Computed values

PBEsol+D3(BJ) gives CClN in Pmmn (at a pressure of 1.5 GPa) a lowest ω_opt(Γ) (< 0 if imaginary) of 92.71 1/cm.
DFT (PBEsol) predicts that Al3NiPt in P3m1 has a lowest ω_opt(Γ) (< 0 if imaginary) of 149.9 1/cm.
SevenNet-0 (machine-learned potential) predicts that AuIn2Bi in R3m has a lowest ω_opt(Γ) (< 0 if imaginary) of 37.47 1/cm.
SevenNet-0 (machine-learned potential) gives Hf3SiO in Cmcm a lowest ω_opt(Γ) (< 0 if imaginary) of 61.99 1/cm.
DFT (PBEsol) predicts that CsSrH3 in Pm-3m has a lowest ω_opt(Γ) (< 0 if imaginary) of 64.85 1/cm, a mean clamped-ion dielectric constant of 3.449, a direction-averaged n(0) of 1.857 and a ne − no of 0.000.
MACE-MPA-0 (machine-learned potential) predicts that PbGeSO6 in P312 has a lowest ω_opt(Γ) (< 0 if imaginary) of 78.26 1/cm.
DFT (PBEsol) predicts that ordered Hf0.5Zr0.5C in P4/mmm has a lowest ω_opt(Γ) (< 0 if imaginary) of 185.5 1/cm.
PET-OMAD-S (machine-learned potential) gives NaAgI6 in P-1 a lowest ω_opt(Γ) (< 0 if imaginary) of 21.18 1/cm.
GFN1-xTB (tight binding) predicts that Ir7Sb in Fm-3m has a lowest ω_opt(Γ) (< 0 if imaginary) of 72.73 1/cm.
DFT (r2SCAN) predicts that LaIrGaSi in Cmcm has a lowest ω_opt(Γ) (< 0 if imaginary) of 55.71 1/cm.
DFT (PBEsol) predicts that CaPO3 in R-3 has a lowest ω_opt(Γ) (< 0 if imaginary) of -319.7 1/cm, a mean clamped-ion dielectric constant of 5.710, an energy at which optical absorption first reaches 10 per micrometre of 2.563 eV, a reflectivity R(λ = 589 nm) of 22.31 %, an index of refraction at 589 nm of 2.790 and an optical extinction coefficient at a wavelength of 589 nm of 0.000.
BEEF-vdW predicts that Co3CuO in Pm-3m has a lowest ω_opt(Γ) (< 0 if imaginary) of 107.5 1/cm.
PET-OMat-S (machine-learned potential) gives CdAlSbS in R3m a lowest ω_opt(Γ) (< 0 if imaginary) of 44.26 1/cm.
DFT (PBEsol) gives YZrNO2 in I2_12_12_1 a lowest ω_opt(Γ) (< 0 if imaginary) of -45.01 1/cm, a mean clamped-ion dielectric constant of 6.220 and a direction-averaged n(0) of 2.494.
SevenNet-l3i5 (machine-learned potential) gives HfRhGa in Pnma a lowest ω_opt(Γ) (< 0 if imaginary) of 44.09 1/cm.
PET-MAD-S 1.6 (machine-learned potential) predicts that ordered Mg0.25Hg0.75Se in C2/m has a lowest ω_opt(Γ) (< 0 if imaginary) of -40.73 1/cm.